Compound	Symmetry	System	Theory	Remark	Result
reaction CH$_{3}$C(O)OOH + SiH$_{3}$F → CH$_{3}$COOH + SiH$_{2}$F(OH) in aqueous solution	-	solutes in molecular (undissociated) form, 1 M in pure water, implicit solvation only	r²SCAN-D4/SMD//B3LYP-D4	checked against only a few measurements	change in Gibbs energy on reaction at 25 °C -434.2 kJ mol⁻¹
the gas-phase dissociative ionization e⁻ + Ru(C2H4) → Ru⁺ + C2H4 + 2 e⁻	-	-	r²SCAN-D4//ωB97X-D3(BJ)	not checked against measurements; an atom's spin-orbit lowering may be too small	0 K thermochemical limit for the reaction 9.23 eV
α-cristobalite SiO2(101) with 4.9 single silanols per nm²	-	Hf atom (in C6H20HfN3O3Sn; bonded to 2 O and 3 N) of the adsorbed product of the step Sn-O-H* + Hf(NMe2)4 → Sn-O-Hf(NMe2)3* + HNMe2 (earlier: SnCl4 binds at O-H and loses Cl as HCl, then H2O replaces the grafted group's Cl with OH, releasing HCl (three times)), coverage 0.61 per nm²	HSE06 ΔSCF on r²SCAN+rVV10 geometries	its lab check passed, but had no case like this; its calibration, in a metal, may not carry over; the product may have lower forms; less sure for a transition metal in a compound	Hf 4f7/2 core ionization energy (relative to the vacuum level of the surface with no adsorbate, calibrated using one experimental peak) 21.59 eV
surface reaction Ti(NH$_{2}$)I$_{3}$_ads → Ti(NH$_{2}$)I$_{2}$_ads + I_ads on TiN(100), N/Ti termination	-	-	RPBE//rev-vdW-DF2	no saddle was found on the path	top of the proposed energy profile, referenced to the adsorbed reactant 0.52 eV
amorphous phase of In-Ga-Zn-O with 2:1:1 cation stoichiometry	-	O atom (bonded to 2 Ga and 1 Zn; 3.71 Å from the defect) at interstitial H (charge -1; as a hydroxyl; nearest metals Ga at 2.4 Å, Zn at 2.6 Å, Ga at 2.6 Å, Ga at 2.6 Å and In at 2.9 Å)	DFT-r2SCAN	not checked against measurements; a learned potential made the glass; the structure isn't a minimum in HSE06; metals trap two of the electrons, and in HSE06 such forms are almost never as stable as charge +1; includes a lasting rearrangement of the glass; without the cell's charged background, about 0.2 eV higher per unit of positive charge; with the core hole its sign may differ	initial-state contribution to the O 1s binding energy shift from the average over O atoms in the defect-free film -0.33 eV; initial-state ΔBE(O 1s) vs. the same atom without the defect 0.02 eV
gaseous WOS	-	name: oxosulfidotungsten	binary-encounter-Bethe (BEB) theory on Hartree-Fock orbitals with an ωB97M-V threshold	not checked against measurements; Hartree-Fock's electronic state may differ from DFT's; a ground state's spin is unsure; spin-contaminated	maximum total electron-impact ionization cross section 10.0 Å²; incident electron energy at maximum ionization cross section 68 eV
bare Ru(0001)	-	C atom (in C2H6Si; bonded to 3 H and Si, and to Ru of the surface) of the adsorbed product of the step SiMe3* → SiMe2* + Me* (earlier: SiMe3(NMe2) dissociates at its bond to NMe2), coverage 0.99 per nm²	r²SCAN+rVV10	the product may have lower forms	length of the shortest carbon–hydrogen bond 1.09 Å; distance from C to its farthest bonded H neighbor 1.12 Å; internuclear distance of the carbon-silicon bond 1.93 Å; C–Ru bond length to the surface 2.56 Å; height h above the top non-H atom of the adsorbate-free slab 2.6 Å
S adsorbed on clean Cu(111), coverage 4.6 nm⁻²	-	lateral cell area of 0.66 nm²	rev-vdW-DF2//r²SCAN+rVV10	r2SCAN+rVV10 missed its lab check on level shifts	surface work function 5.66 eV; work-function difference, modified minus unmodified surface 0.60 eV
clean W(110)	-	ordered monolayer of the sulfonic acid C4H10O3S (R-SO3H → RSO3* + ½ H2, R = butyl), molecular coverage 3.54 nm⁻², 1 per periodic cell	optB88-vdW on rev-vdW-DF2 geometries	not checked against measurements; noisy by about 0.05 eV	work function of the unfunctionalized surface 5.06 eV
Sc$_{2}$Ni$_{2}$Sn	No. 127	crystal structure from r2SCAN	PBEsol + Boltzmann transport with a constant mean free path	not checked against measurements	three-axis average of the transverse orbital MR at a field-mean free path product of 100 T nm 0.99 %; three-axis average of the transverse orbital MR at a field-mean free path product of 1000 T nm 28 %; longitudinal orbital magnetoresistance Δρ/ρ at Bℓ = 100 T nm, averaged over three axes 0.39 %; longitudinal orbital magnetoresistance Δρ/ρ at Bℓ = 1000 T nm, averaged over three axes 6.9 %
monoclinic ZrO2	P21/c	Si on Zr's site, net spin 1 μB at charge +1 and 0 μB at charge 0, in a metastable form at charge +1	DFT-r2SCAN	-	mass-weighted displacement ΔQ between charge states +1 and 0 2.36 amu^½ Å; largest atom displacement on changing charge state, +1/0 0.16 Å
Nb	No. 229	V_Nb at the (112) CTB (coherent twin boundary), laterally displaced from the ideal structure	DFT-r2SCAN	not checked against measurements	segregation energy at the site closest to the fault plane (negative = bound) -0.117 eV; ΔE$_{seg}$ (most favorable site near the fault, negative = segregation favored) -0.326 eV